Formula, Symmetry, Case, Method, Remark, Result
Na2ZnSiSe4, I-4, at 2 GPa, PBEsol, -, hole eff. mass (directional harmonic avg.) 0.458 mₑ
C₁₂Cl₈N₄O₂, C2/m, -, rVV10, -, cell volume per atom 15.5 Å³/atom
antiperovskite Lu3AlC, Pm-3m, -, HSE06, -, cell volume per atom 21.5 Å³/atom
NiCo₅MoTa, P4/mmm, -, r2SCAN, -, cell volume per atom 11.6 Å³/atom
CrZnSi₄O₁₀, P4/ncc, -, r2SCAN, -, formation energy -2.66 eV/atom
Co₂Au₂In₃Sb₃, P3m1, -, HSEsol, -, "near-Fermi-level density of states (DOS, window half-width ≈ 0.2 eV) 0.353 states/eV per atom"
Ag₃KCs₂O₆, C2/m, -, PBEsol, -, computed energy band gap 0.67 eV
CdGa4S7, C2/c, -, PBEsol, -, formation energy -0.64 eV/atom
Pd₉MnV₂, P4/mmm, -, PET-OMat-S (machine-learned potential), -, cell volume per atom 14.8 Å³/atom
Kr, P6₃/mmc, -, LDA, -, cell volume per atom 37.8 Å³/atom
CrSiO₃, Pmma, moments aligned ↑↑↓, rev-vdW-DF2, -, total magnetic moment per atom 0.27 μ_B/atom
H-phase Ti₂SC, -, -, r2SCAN, -, "near-Fermi-level density of states (DOS, window half-width ≈ 0.2 eV) 0.262 states/eV per atom"
Pd2Se3, R-3m, at 2 GPa, HSEsol, -, computed energy band gap 0.00 eV
ordered GaTe₀.₅Se₀.₅, P6̄m2, -, BLYP+D3(BJ), doubtful: it relaxed to a cell whose proportions differ from the given one's by over 8%, cell volume per atom 27.1 Å³/atom
NaFeS2, I-42d, -, r2SCAN, -, highest spin magnetic moment among all atomic sites 3.485 Bohr magnetons
WSr₃O₆, C2/m, +1% biaxial strain parallel to (010), MVS, -, computed energy band gap 3.64 eV
Zn₂Ba₂As₂O, I4/mmm, -, r2SCAN, -, "near-Fermi-level density of states (DOS, window half-width ≈ 0.2 eV) 0.191 states/eV per atom"
SrAu2Al2, P4/nmm, -, HSE06, -, "near-Fermi-level density of states (DOS, window half-width ≈ 0.2 eV) 0.367 states/eV per atom"
Rh₆Sc₂B, Fm3̄m, -, vdW-DF2, doubtful: it includes the strain energy of another functional's geometry, formation energy -0.70 eV/atom
PbS, Cmcm, at 4 GPa, RS-DDH, -, optical transition energy (median) 3.569 eV
Ag₃Pt, I4/mmm, at the lattice parameters of PtZn₃, PET-OMat-S (machine-learned potential), -, polycrystalline shear modulus in the Voigt-Reuss-Hill approximation 58.98 GPa; polycrystalline Young's modulus (Hill) 165.4 GPa; stiffness matrix element C11 329.3 GPa; stiffness matrix element C12 309.5 GPa; stiffness matrix element C13 232.8 GPa; stiffness matrix element C33 335.3 GPa
Al₂Cr₃B₂, Cmmm, -, PBEsol+DMFT, not the ground state, largest long-lived d-shell local moment in the paramagnetic state 2.499 Bohr magnetons; largest unscreened (instantaneous) d-shell local moment 2.975 Bohr magnetons
CsAuZnSe2, Cmme, -, r2SCAN, -, hole eff. mass (directional harmonic avg.) 0.717 mₑ
RuFeK₂O₆, R3m, -0.5% uniaxial deformation along [0001], PBEsol, -, "near-Fermi-level density of states (DOS, window half-width ≈ 0.2 eV) 0.348 states/eV per atom; spin polarisation near the Fermi level -23.98 %; highest spin magnetic moment among all atomic sites 1.159 Bohr magnetons; strain energy E_s 0.148 meV atom⁻¹; stress along the uniaxial loading direction (positive for tension) -0.333 GPa"